Computed values

Crystal  Symmetry  System  Method  Remark  Workfunction [eV]
CuPdSr$_{3}$(0 1 0)  P2$_{1}$/m  slab thickness = 8.3 Å  DFT-PBEsol  -  2.69
La2IrPd  Amm2  (010) surface, 5.9 Å film  optB88-vdW  -  2.77
AlIn$_{2}$Ir$_{2}$NiTi$_{3}$  -  (010)-oriented film, ~13 Å thick, indexed on the ordered crystal's axes, outermost In replaced by Pb  DFT (LDA)  -  4.11
SbY$_{2}$  -  (001)-oriented film, thickness: approx. 8 Å  DFT-PBEsol  -  2.63
CoGeIrTi(1 0 0)  I$\bar{4}$m2  slab thickness = 3.8 Å  DFT-PBEsol  -  3.70
Fe2NiP  I-4  (110) surface, 12.5 Å film  DFT (LDA)  -  4.89
Ti3WIr2  P4/mmm  (101) surface, 8.8 Å film  r2SCAN+rVV10  -  4.26
C$_{5}$HfNb$_{2}$Ta$_{2}$(1 0 0)  C2/m  slab thickness = 10.6 Å  DFT (r2SCAN)  -  3.79
MoNiSi(0 0 1)  Pnma  slab thickness = 10.4 Å  hybrid DFT (HSE06)  -  4.44
SnTa(0 0 1)  P2$_{1}$3  slab thickness = 5.4 Å  r2SCAN+SOC  -  4.03
AuV$_{6}$(10$\bar{1}$0)  R$\bar{3}$  slab thickness = 12.9 Å  r2SCAN+D3(BJ)-ATM+SOC  -  4.30
Ir$_{2}$PdSn$_{4}$(10$\bar{1}$1)  R$\bar{3}$m  slab thickness = 3.6 Å  vdW-DF  -  4.11
AuBi  -  (110)-oriented film, thickness: approx. 10 Å  hybrid DFT (HSE06)  -  4.51
Mo$_{4}$Nb$_{5}$W(1 0 1)  P4/mmm  slab thickness = 9.4 Å  rev-vdW-DF2  doubtful: the cells may differ in a second way, such as a distortion that only some of them made, so their differences needn't come from the stated change  4.12
Ag$_{2}$GaSc$_{4}$Zn(11$\bar{2}$0)  R$\bar{3}$m  slab thickness = 4.7 Å  r2SCAN+SOC  -  3.78
In$_{3}$Mg$_{3}$NiRh$_{2}$(10$\bar{1}$0)  P$\bar{6}$2m  slab thickness = 6.5 Å  hybrid DFT (HSE06)  doubtful  4.08
C$_{2}$NTi$_{3}$(0 1 0)  Immm  slab thickness = 6.4 Å  DFT (LDA)  -  4.07
SrLa2  P-3m1  (10-10) surface, 13.1 Å film  DFT (r2SCAN)  -  2.75
Au$_{2}$In(1 0 0)  Cmc2$_{1}$  slab thickness = 8.8 Å  DFT-PBEsol  doubtful: the cells may differ in a second way, such as a distortion that only some of them made, so their differences needn't come from the stated change  4.43
PtS$_{2}$Se$_{2}$Ta  Cm  2D sheet, 4 layers thick  DFT (LDA)  doubtful  5.01
GeRh$_{2}$SiSr(1 1 0)  P4/nmm  slab thickness = 8.5 Å  DFT-PBEsol  -  3.75
PtTe$_{4}$Y$_{5}$(1 1 0)  I4/mmm  slab thickness = 6.0 Å  vdW-DF-cx  -  3.19
UAs  Fm-3m  (001) surface, 8.5 Å film  rVV10  -  3.74
L12-ordered AgCu$_{3}$(1 1 1)  -  slab thickness = 4.3 Å  DFT (LDA)  doubtful  5.05
CoGeMg(1 0 0)  P4/nmm  slab thickness = 17.3 Å  DFT (r2SCAN)  -  4.33
AlGa$_{4}$La$_{5}$(1 0 1)  P4/mmm  slab thickness = 10.9 Å  hybrid DFT (HSE06)  -  3.18
AgPSe  Pnma  (100) surface, 18.4 Å film  MS-PBEl  -  4.33
CN$_{3}$Ta$_{4}$(11$\bar{2}$0)  P$\bar{6}$m2  slab thickness = 4.4 Å  DFT (r2SCAN)  -  4.25
ScAg8  I4/mmm  (110) surface, 12.2 Å film  DFT-PBEsol  -  4.25
AlCu$_{2}$Hf(10$\bar{1}$0)  P6$_{3}$/mmc  slab thickness = 10.8 Å  r2SCAN+SOC  -  3.87
AsSe$_{5}$Y$_{6}$(0 1 0)  C2/m  slab thickness = 12.1 Å  DFT (r2SCAN)  -  2.64
MgNiSc(1 1 0)  P4/mmm  slab thickness = 4.5 Å  TASK  -  3.21